With PBEsol ΔSCF on r2SCAN+rVV10 geometries, we obtain for a Zr atom (in C6H18N3Zr; bonded to 3 N, and to F of the surface) of reacted Zr(NMe2)4 (split into C6H18FN3Zr (with F from the slab, with no bond to the surface) and C2H6N (on Si)) on β-Si3N4(0001) with 6.0 F and 6.0 NH per nm² (coverage 0.67 per nm²) (remark: its lab check passed, but had no case like this; its calibration, in a metal, may not carry over; other products may be lower; less sure for a transition metal in a compound) a Zr 3d5/2 core-level binding energy (CLBE, from the surface's pre-adsorption vacuum level, aligned to one measured peak) of 185.71 eV. Calculations on a Zr atom (bonded to 4 Cl, and to 3 O of the surface) of intact adsorbed ZrCl4 on (001)-oriented anatase TiO₂ after surface hydroxylation (4.7 × 10¹⁴ terminal OH groups/cm²) (adsorption density 0.78 nm⁻²) with r2SCAN ΔSCF on r2SCAN+rVV10 geometries (remark: its lab check passed, but had no case like this; the real surface's full reconstruction is left out; its calibration, in a metal, may not carry over; less sure for a transition metal in a compound) yield a Zr 3d5/2 core-level binding energy (CLBE, from the surface's pre-adsorption vacuum level, aligned to one measured peak) of 187.86 eV. With PBEsol ΔSCF on r2SCAN+rVV10 geometries, we obtain for a Zr atom (in C6H18N3Zr; bonded to 3 N, and to F and O of the surface) of reacted Zr(NMe2)4 (split into C6H18FN3Zr (with F from the slab, on O and Si) and C2H6N (on Si)) on α-cristobalite SiO₂(101) surface with 4.9 F atoms per nm² (adsorption density 0.61 nm⁻²) (remark: its lab check passed, but had no case like this; its calibration, in a metal, may not carry over; other products may be lower; less sure for a transition metal in a compound) a Zr 3d5/2 core-level binding energy (CLBE, from the surface's pre-adsorption vacuum level, aligned to one measured peak) of 187.14 eV. Calculations on a surface Zr atom (bonded to 6 O, and to N of the adsorbate; 1.3 Å below the adsorbate-free surface's top heavy atom) beside intact adsorbed SiH(NMe2)3 on (-111)-oriented monoclinic ZrO₂ after surface hydroxylation (4.5 × 10¹⁴ OH/cm² in bridging sites) (adsorption density 0.75 nm⁻²) with PBEsol ΔSCF on r2SCAN+rVV10 geometries (remark: its lab check passed, but had no case like this; its calibration, in a metal, may not carry over; a bond of the surface opens; less sure for a transition metal in a compound) yield a Zr 3d5/2 core-level binding energy (CLBE, from the surface's pre-adsorption vacuum level, aligned to one measured peak) of 185.95 eV. With r2SCAN ΔSCF on r2SCAN+rVV10 geometries, we obtain for a Zr atom (bonded to 3 N and 5 C, and to Al of the surface) of intact adsorbed ZrCp(NMe2)3 on clean Al(111) (adsorption density 0.91 nm⁻²) (remark: its lab check passed, but had no case like this; partly dissociated, with a bond stretched by over 18%; its calibration, in a metal, may not carry over; less sure for a transition metal in a compound) a Zr 3d5/2 core-level binding energy (CLBE, Fermi-level reference, aligned to one measured peak) of 180.74 eV. Calculations on a Zr atom (in C11H24N3Zr; bonded to 3 N and 2 C, and to 2 O of the surface) of reacted ZrCp(NMe2)3 (turned into C11H24N3Zr (with H from the slab, on Hf and O)) on (001)-oriented monoclinic HfO₂ after surface hydroxylation (7.6 × 10¹⁴ OH/cm² in bridging sites) (adsorption density 0.95 nm⁻²) with HSE06 ΔSCF on r2SCAN+rVV10 geometries (remark: its lab check passed, but had no case like this; its calibration, in a metal, may not carry over; other products may be lower; less sure for a transition metal in a compound) yield a Zr 3d5/2 core-level binding energy (CLBE, from the surface's pre-adsorption vacuum level, aligned to one measured peak) of 186.04 eV. Calculations on a Zr atom (bonded to 4 N) of intact adsorbed Zr(NMe2)4 on clean W(110) (adsorption density 0.88 nm⁻²) with r2SCAN ΔSCF on r2SCAN+rVV10 geometries (remark: its lab check passed, but had no case like this; its calibration, in a metal, may not carry over; at best metastable, as a reacted form is lower; less sure for a transition metal in a compound) yield a Zr 3d5/2 core-level binding energy (CLBE, Fermi-level reference, aligned to one measured peak) of 179.76 eV. With r2SCAN ΔSCF on r2SCAN+rVV10 geometries, we obtain for a Zr atom (in C7H11NZr; bonded to N and 5 C, and to 3 O of the surface) of the adsorbed product of the step O-H* + O-Zr(C5H5)(NMe2)2* → (O)2Zr(C5H5)(NMe2)* + HNMe2 (earlier: ZrCp(NMe2)3 binds at O-H and loses NMe2 as HNMe2) on hydroxylated hexagonal La₂O₃(0001) (10.0 OH/nm²) (adsorption density 0.83 nm⁻²) (remark: its lab check passed, but had no case like this; one of several forms of this termination; the surface is metastable, as it has a lower form; its calibration, in a metal, may not carry over; the product may have lower forms; a little less sure, as it converged slowly; less sure for a transition metal in a compound) a Zr 3d5/2 core-level binding energy (CLBE, from the surface's pre-adsorption vacuum level, aligned to one measured peak) of 184.21 eV.